Calculated properties

r²SCAN predicts that orthorhombic Mn3 Zn11 (space group Immm) (-3% biaxial strain in the (001) plane, other dimensions held) has a density of states within about 0.4 eV of the Fermi energy of 0.344 states/eV per atom, a spin polarization around the Fermi energy of -38.47 % and a max. atomic spin moment ms of 3.774 μ_B.
GGA-PBEsol predicts that monoclinic Ge1 Ni1 Rh1 Si3 (space group Cm) (remark: doubtful: the average over energy may be far from the value at the Fermi level itself, and can even change the other way) has a density of states within about 0.4 eV of the Fermi energy of 0.269 states/eV per atom.
rMS-RPBEl predicts that trigonal In2 Sn2 Te5 (space group P-3m1) (P-3m1 order with 29% unlike pairs) has a density of states within about 0.4 eV of the Fermi energy of 0.314 states/eV per atom.
OFR2 predicts that L12 PtNi3 (space group Pm-3m) (no spin) has a density of states within about 0.4 eV of the Fermi energy of 2.012 states/eV per atom and an energy with respect to the ferromagnetically initialized state of 45.70 meV per Ni atom.
GGA-PBEsol predicts that orthorhombic As1 P5 Sc8 Se2 (space group Immm) has a density of states within about 0.4 eV of the Fermi energy of 0.254 states/eV per atom.
rev-vdW-DF2 gives monoclinic Ge1 Mn1 Se4 (space group P2/m) (spins ferromagnetic) a density of states within about 0.4 eV of the Fermi energy of 0.457 states/eV per atom, a spin polarization around the Fermi energy of -10.23 % and a max. atomic spin moment ms of 2.688 μ_B.
WC gives monoclinic S1 Sb4 Sc6 Se1 (space group C2) a density of states within about 0.4 eV of the Fermi energy of 0.423 states/eV per atom.
LDA gives monoclinic Ag1 Au7 Cu1 Sn2 (space group Cm) (-1.5% uniaxial strain along [100]) a density of states within about 0.4 eV of the Fermi energy of 0.314 states/eV per atom.
r2SCAN-L gives monoclinic Mo7 W5 (space group P2/m) (+2% biaxial strain in the (001) plane) a density of states within about 0.4 eV of the Fermi energy of 0.555 states/eV per atom.
rev-vdW-DF2 predicts that tetragonal Au1 Cr2 Ni1 (space group P4/mmm) (+2.4% uniaxial strain along [110]) has a density of states within about 0.4 eV of the Fermi energy of 1.091 states/eV per atom and a max. atomic spin moment ms of 2.190 μ_B.
r²SCAN gives monoclinic Al8 Au1 Pd7 (space group Cm) a density of states within about 0.4 eV of the Fermi energy of 0.355 states/eV per atom.
LDA gives tetragonal Fe1 Mn1 Ti2 (space group P4/mmm) (P4/mmm order with 67% unlike pairs) a density of states within about 0.4 eV of the Fermi energy of 0.799 states/eV per atom and a max. atomic spin moment ms of 0.000 μ_B.
r²SCAN predicts that Sr3Rh7Cu2 (space group R-3m) (at 2.5 GPa) has a density of states within about 0.4 eV of the Fermi energy of 1.039 states/eV per atom.
TM predicts that rhombohedral Al12 Cu1 Ni1 (space group R-3) has a density of states within about 0.4 eV of the Fermi energy of 0.399 states/eV per atom.
WC gives cubic As4 Zr3 (space group I-43d) a density of states within about 0.4 eV of the Fermi energy of 0.260 states/eV per atom.
GGA-PBEsol gives tetragonal Bi2 Fe1 (space group I4/mcm) (spins up-up-down-down) a density of states within about 0.4 eV of the Fermi energy of 1.056 states/eV per atom and a max. atomic spin moment ms of 2.332 μ_B.
r²SCAN gives cubic Ir7 Pb6 Y4 (space group Im-3m) (on the lattice of Y4Ir7Ge6) a density of states within about 0.4 eV of the Fermi energy of 0.315 states/eV per atom, a polycrystalline shear modulus in the Voigt-Reuss-Hill approximation of 131.7 GPa, a Hill-averaged Young's modulus of 345.9 GPa, an elastic stiffness c11 of 480.0 GPa, an elastic stiffness c12 of 223.5 GPa and an elastic stiffness c44 of 134.0 GPa.
GGA-PBEsol gives monoclinic Al9 Nb1 Ti2 (space group C2/m) (+3% biaxial strain in the (001) plane, other dimensions held) a density of states within about 0.4 eV of the Fermi energy of 0.371 states/eV per atom, a strain energy per atom of 22.99 meV atom⁻¹ and an average of the two in-plane principal stresses (tension taken as positive) of 7.533 GPa.
LAK predicts that orthorhombic Hf1 Nb3 O8 (space group Pmmm) has a density of states within about 0.4 eV of the Fermi energy of 0.407 states/eV per atom.
vdW-DF3-opt2 gives HfTaSe4 (space group P-3m1) a density of states within about 0.4 eV of the Fermi energy of 0.359 states/eV per atom.
r2SCAN+D3(BJ) predicts that trigonal B1 C1 Mg4 (space group P-3m1) (P-3m1 order with 0% unlike pairs) has a density of states within about 0.4 eV of the Fermi energy of 0.230 states/eV per atom.
SG4 predicts that tetragonal Nb2 Sb4 Si4 Ta1 W1 (space group I4mm) has a density of states within about 0.4 eV of the Fermi energy of 0.292 states/eV per atom.
GGA-PBEsol predicts that monoclinic Hf3 S4 Se4 W1 (space group Cm) (Cm order with 50% unlike pairs) (remark: doubtful: a label or description may not fit the structure that was computed) has a density of states within about 0.4 eV of the Fermi energy of 0.367 states/eV per atom and an energy relative to the ordered R3m structure of 0.491 meV atom⁻¹.
vdW-DF-C09 predicts that orthorhombic Ga3 La2 Pd1 (space group Fmmm) (on the lattice of Sr2PdGa3) has a density of states within about 0.4 eV of the Fermi energy of 0.877 states/eV per atom.